Simulation summary

an isolated neutral H–Ru atom pair (lowest state found, referenced to the free atoms) was studied in scalar-relativistic MP2 (remark: not checked against measurements), where its interaction energy (1.2 Å apart) equals -0.890 eV and its interaction energy (1.3 Å apart) equals -1.906 eV.
The Ru_i defect in zinc blende AlSb was studied in DD-RSH-CAM (remark: a lower state may be missing; spin-orbit coupling matters here, and is left out; less sure for a partly filled d or f shell; this method missed its lab check), where its transition level above valence band (+1/0) equals 0.13 eV and its transition level below conduction band (+1/0) equals 1.66 eV.
CH3CH2CH2C on Ir(211) was studied in RPBE//rev-vdW-DF2 (remark: the same calculation in rev-vdW-DF2 missed its lab check), where its formation energy (against CH4(g) and H2(g)) equals 3.05 eV.
Si substituting for Al at the (111) antiphase boundary in Al3Sc [Pm-3m] (displacement vector 1/2[1-10], relative to its bulk site) was studied in PBEsol on rescaled r²SCAN geometries (VASP) (remark: not checked against measurements), where its site energy (1.1 Å from the fault's middle, beside 8 Al and 4 Sc) equals -0.131 eV and its site energy (1.1 Å from the fault's middle, beside 9 Al and 3 Sc) equals -0.034 eV.
Within RPBE//rev-vdW-DF2, the conversion of adsorbed MoF6 and adsorbed aluminum into adsorbed MoF5 and adsorbed AlF on Mo(110) (remark: this method puts whole depositions too far uphill; an adsorbed state has a lower form, perhaps behind a barrier) is found to have a reaction energy (each species adsorbed separately) of -2.57 eV.
A Ta atom (bonded to 5 F and H) of intact adsorbed TaF5 on (2×1)-reconstructed Si(100) surface with each dimer atom capped by one H (coverage = 0.85/nm2) was studied in r²SCAN ΔSCF on r²SCAN+rVV10 geometries (remark: its lab check passed, but had no case like this; its calibration, in a metal, may not carry over; less sure, as electrons probably drifted into a level that the hole pulls down; less sure for a transition metal in a compound), where its core-level Ta 4f7/2 binding energy (from the vacuum level of the adsorbate-free surface, calibrated to one measured line) equals 33.26 eV.
gaseous [AlCl2Br]2 was studied in PBE0-D3(BJ), where its shortest Al-Cl distance (centre to ligand) equals 2.076 Å, its longest Al-Cl distance (centre to ligand) equals 2.267 Å, its Al-Br distance (centre to ligand) equals 2.228 Å, its intrinsic atomic orbital charge on the central Al equals 0.88 e, its Bader charge on the central Al equals 2.40 e and its distance between the two central atoms equals 3.167 Å.
Within transition-state theory on r²SCAN+rVV10, the ligand transfer F* + HCl → Cl* + HF, which hands Cl to the added Al atom (originally bonded to 5 F) on α-AlF3(01-12) with one added AlF3 unit (1.92 nm² cell) (remark: this method missed its lab check on barriers; a higher saddle may lie on the way; the barrier may be largely the molecule's release from another site) is found to have a log10 of the rate of crossing the barrier in s⁻¹ (from the gas at 1 Torr, per free site, 250 °C) of -2.5, a log10 of the rate of crossing the barrier in s⁻¹ (from the gas at 1 Torr, per free site, 350 °C) of -1.7, a log10 of the rate constant of crossing the barrier in s⁻¹ (from the adsorbed state, 150 °C) of -5.4, a log10 of the rate constant of crossing the barrier in s⁻¹ (from the adsorbed state, 250 °C) of -1.8 and a log10 of the rate constant of crossing the barrier in s⁻¹ (from the adsorbed state, 350 °C) of 0.7.